First-principles data

alpha-aluminium oxide (R-3c), As_Al, spin state with total moment 1 μB for defect charge -3 and 0 μB for defect charge -4, metastable form of the defect at charge -4
functional: HSE06
remark: one charge is never the lowest (negative U); an unsure charge correction; such barriers missed their lab check, and real ones can be far lower
electron capture barrier Eb (classical, CCD, initial charge state q = -3): 0.17 eV
Marcus barrier for conduction-band electron capture by the -3 charge state: 0.16 eV

gallium(III) arsenide, (Vac_As + Se_As) complex, net spin moment: 1 μB for charge +1, 0 μB for charge 0
functional: r²SCAN
remark: one charge is never the lowest (negative U); one vibration describes it poorly; such barriers missed their lab check, and real ones can be far lower
ΔEb for hole capture, q = 0 (classical, from potential energy curves along the configuration coordinate): 0.06 eV

magnesia, Co_Mg, spin state with total moment 0 μB for defect charge +1 and 1 μB for defect charge 0, metastable form of the defect at charge 0
functional: HSE06
remark: the spin is unsure; a lower electronic state was found; a real capture probably passes through an excited state; from an extrapolated curve; such barriers missed their lab check, and real ones can be far lower
electron capture barrier Eb (classical, CCD, initial charge state q = +1): 0.84 eV

monoclinic hafnium dioxide, (Ti_Hf + F_O) complex, O site in a shell of 3 Hf, mean radius 2.08 Å, charge states 0 and -1 with net moments of 1 μB and 2 μB respectively
functional: r²SCAN
remark: from an extrapolated curve; such barriers missed their lab check, and real ones can be far lower
electron capture barrier Eb (classical, CCD, initial charge state q = 0): 0.02 eV
Marcus barrier for conduction-band electron capture by the 0 charge state: 0.02 eV

aluminium nitride, (Vac_N + Ge_Al) complex, spin state with total moment 1 μB for defect charge -1 and 0 μB for defect charge -2, metastable form of the defect at charge -2
functional: r²SCAN
remark: one charge is never the lowest (negative U); a lower electronic state was found; such barriers missed their lab check, and real ones can be far lower
electron capture barrier Eb (classical, CCD, initial charge state q = -1): 0.14 eV
Marcus barrier for conduction-band electron capture by the -1 charge state: 0.11 eV

4H-carborundum (P63mc), (Vac_C + Sc_Si) complex, hk configuration, C(h) and Si(k) sites, total magnetic moment 0 μ_B for q = -1 and 1 μ_B for q = -2
functional: HSE06
remark: the spin is unsure; a lower electronic state was found; such barriers missed their lab check, and real ones can be far lower
electron capture barrier Eb (classical, CCD, initial charge state q = -1): 0.00 eV
Marcus barrier for conduction-band electron capture by the -1 charge state: 0.00 eV

monoclinic gallia, Se_O, O site in a shell of 4 Ga, mean radius 2.01 Å, charge states +4 and +3 with net moments of 0 μB and 1 μB respectively, the +3 state being metastable
functional: HISS
remark: it has rearranged away from the named sites; one charge is never the lowest (negative U); an unsure charge correction; from an extrapolated curve; such barriers missed their lab check, and real ones can be far lower
electron capture barrier Eb (classical, CCD, initial charge state q = +4): 0.00 eV
Marcus barrier for conduction-band electron capture by the +4 charge state: 0.00 eV

anatase titania, N_O, spin state with total moment 1 μB for defect charge +6 and 0 μB for defect charge +5, metastable form of the defect at charge +5
functional: DD-r2SCAN
remark: it has rearranged away from the named sites; one charge is never the lowest (negative U); an unsure charge correction; from an extrapolated curve; such barriers missed their lab check, and real ones can be far lower
electron capture barrier Eb (classical, CCD, initial charge state q = +6): 0.01 eV

gallium(III) nitride, (Vac_Ga + Al_Ga) complex, spin state with total moment 2 μB for defect charge +1 and 3 μB for defect charge 0, metastable form of the defect at charge +1
functional: HISS
remark: may be a broken-symmetry spin state; the spin is unsure; the carrier changes its orbital on the way; such barriers missed their lab check, and real ones can be far lower
ΔEb for hole capture, q = 0 (classical, from potential energy curves along the configuration coordinate): 0.09 eV
Eb (Marcus), hole capture, q = 0: 0.12 eV

zinc(II) oxide, S_O, net spin moment: 0 μB for charge +2, 1 μB for charge +1
functional: DD-r2SCAN
remark: one charge is never the lowest (negative U); one vibration describes it poorly; from an extrapolated curve; such barriers missed their lab check, and real ones can be far lower
electron capture barrier Eb (classical, CCD, initial charge state q = +2): 0.02 eV
Marcus barrier for conduction-band electron capture by the +2 charge state: 0.01 eV
Eb (Marcus), hole capture, q = +1: 0.39 eV

germanium, (P_Ge + C_Ge) complex, net spin moment: 0 μB for charge +1, 1 μB for charge 0
functional: r²SCAN
remark: a lower electronic state was found; the pair isn't bound at some charges; one vibration describes it poorly; from an extrapolated curve; such barriers missed their lab check, and real ones can be far lower
electron capture barrier Eb (classical, CCD, initial charge state q = +1): 0.08 eV
Marcus barrier for conduction-band electron capture by the +1 charge state: 0.03 eV
Eb (Marcus), hole capture, q = 0: 0.05 eV

HfZrO4 (Pc), Sc on Hf's site next to a vacancy of O, on the O site with 2 Hf + 2 Zr neighbours at a mean 2.19 Å, net spin 1 μB at charge -2 and 0 μB at charge -3, in a metastable form at charge -3
functional: HSE06
remark: the pair isn't bound at some charges; such barriers missed their lab check, and real ones can be far lower
electron capture barrier Eb (classical, CCD, initial charge state q = -2): 0.13 eV
Marcus barrier for conduction-band electron capture by the -2 charge state: 0.13 eV